formula  symmetry  system  theory  result
SrRuGe3  I4mm  copper dopant on a ruthenium site (CuRu), 1 in 5  r2SCAN  unit-cell edge length a 4.469 Å; lattice constant c 10.13 Å; average distance from the dopant site to its 5 nearest neighbors 2.503 Å; relative change in mean atomic volume -0.272 %
Ta2W4Mo  R-3m  -  r2SCAN  unit-cell edge length a 4.508 Å; lattice constant c 19.52 Å